{"compound": "CsHg2TlSe4", "space_group": "I222", "method": "DFT-PBEsol", "shear modulus (Hill average) [GPa]": 7.68, "Young's modulus (Hill average) [GPa]": 19.70, "highest zone-centre vibration of the computed cell [cm⁻¹]": 239.1, "median energy of the optical transitions [eV]": 3.787, "Poisson's ratio (Hill average)": 0.282, "longitudinal speed of sound in a polycrystal [km/s]": 1.968}
{"compound": "LiSiGeAs₃", "space_group": "Cc, monoclinic", "method": "DFT-r2SCAN", "shear modulus (Hill average) [GPa]": 28.62, "Young's modulus (Hill average) [GPa]": 72.74, "energy of mixing from LiGe2As3 and LiSi2As3 in the Imm2 structure [meV/atom]": -1.725, "Poisson's ratio (Hill average)": 0.271, "longitudinal speed of sound in a polycrystal [km/s]": 4.692, "transverse speed of sound in a polycrystal [km/s]": 2.630}
{"compound": "CdHg₃STe₃", "space_group": "Amm2, orthorhombic", "method": "MACE-MPA-0 (machine-learned potential)", "shear modulus (Hill average) [GPa]": 13.73, "Young's modulus (Hill average) [GPa]": 36.55, "Poisson's ratio (Hill average)": 0.331, "longitudinal speed of sound in a polycrystal [km/s]": 2.815, "transverse speed of sound in a polycrystal [km/s]": 1.417, "elastic Debye temperature [K]": 145.6}
{"compound": "Pd3Ni3AgAu2In6", "space_group": "R3", "method": "PET-OMat-S (machine-learned potential)", "shear modulus (Hill average) [GPa]": 28.80, "Young's modulus (Hill average) [GPa]": 78.83, "highest zone-centre vibration of the computed cell [cm⁻¹]": 226.7, "energy of mixing from PdNiAuIn2 and PdNiAgIn2 in the P3m1 structure [meV/atom]": 0.923, "Poisson's ratio (Hill average)": 0.369, "longitudinal speed of sound in a polycrystal [km/s]": 3.719}
{"compound": "CoPd₂Ni₅", "space_group": "R3m, rhombohedral", "method": "MACE-MPA-0 (machine-learned potential)", "shear modulus (Hill average) [GPa]": 88.66, "Young's modulus (Hill average) [GPa]": 231.7, "elastic constant C11 [GPa]": 337.1, "elastic constant C12 [GPa]": 147.9, "elastic constant C13 [GPa]": 118.1, "elastic constant C33 [GPa]": 354.7}
{"compound": "Mn₂Al₂SiGe", "space_group": "Imma, orthorhombic", "method": "PET-OMat-S (machine-learned potential)", "shear modulus (Hill average) [GPa]": 64.49, "Young's modulus (Hill average) [GPa]": 165.7, "highest zone-centre vibration of the computed cell [cm⁻¹]": 387.4, "energy of mixing from MnAlGe and MnAlSi in the P4/nmm structure [meV/atom]": 5.397, "Poisson's ratio (Hill average)": 0.284, "longitudinal speed of sound in a polycrystal [km/s]": 6.479}
{"compound": "CdZn₂STeSe", "space_group": "I2₁2₁2₁, orthorhombic", "method": "PET-OMat-S (machine-learned potential)", "shear modulus (Hill average) [GPa]": 21.94, "Young's modulus (Hill average) [GPa]": 58.03, "highest zone-centre vibration of the computed cell [cm⁻¹]": 262.0, "energy of mixing from CdZn2STe2 and CdZn2SSe2 in the C222 structure [meV/atom]": 10.66, "Poisson's ratio (Hill average)": 0.322, "longitudinal speed of sound in a polycrystal [km/s]": 3.844}
{"compound": "Mg5Zr2Ta2", "space_group": "Immm", "method": "PET-OMAD-S (machine-learned potential)", "shear modulus (Hill average) [GPa]": 31.28, "Young's modulus (Hill average) [GPa]": 79.92, "highest zone-centre vibration of the computed cell [cm⁻¹]": 243.6, "energy of mixing from Mg5Zr4 and Mg5Ta4 in the I4/mmm structure [meV/atom]": 9.029, "Poisson's ratio (Hill average)": 0.278, "longitudinal speed of sound in a polycrystal [km/s]": 4.158}
{"compound": "MgMnSi", "space_group": "P4/nmm, tetragonal", "method": "MACE-MPA-0 (machine-learned potential)", "shear modulus (Hill average) [GPa]": 45.15, "Young's modulus (Hill average) [GPa]": 114.5, "elastic constant C11 [GPa]": 127.9, "elastic constant C12 [GPa]": 57.71, "elastic constant C13 [GPa]": 58.68, "elastic constant C33 [GPa]": 133.5}
{"compound": "ZnIn4P4S", "space_group": "R3m", "method": "PET-OMAD-S (machine-learned potential)", "shear modulus (Hill average) [GPa]": 30.47, "Young's modulus (Hill average) [GPa]": 78.94, "elastic constant C11 [GPa]": 111.7, "elastic constant C12 [GPa]": 43.29, "elastic constant C13 [GPa]": 36.86, "elastic constant C33 [GPa]": 120.9}
{"compound": "V5InBC", "space_group": "Imm2", "method": "MACE-MPA-0 (machine-learned potential)", "shear modulus (Hill average) [GPa]": 54.47, "Young's modulus (Hill average) [GPa]": 147.9, "highest zone-centre vibration of the computed cell [cm⁻¹]": 473.5, "energy of mixing from V5InC2 and V5InB2 in the Immm structure [meV/atom]": -7.872, "Poisson's ratio (Hill average)": 0.358, "longitudinal speed of sound in a polycrystal [km/s]": 6.115}
{"compound": "Co2MgAl", "space_group": "I4/mmm", "method": "SevenNet-l3i5 (machine-learned potential)", "shear modulus (Hill average) [GPa]": 65.72, "Young's modulus (Hill average) [GPa]": 171.8, "Poisson's ratio (Hill average)": 0.307, "longitudinal speed of sound in a polycrystal [km/s]": 6.426, "transverse speed of sound in a polycrystal [km/s]": 3.391, "elastic Debye temperature [K]": 489.1}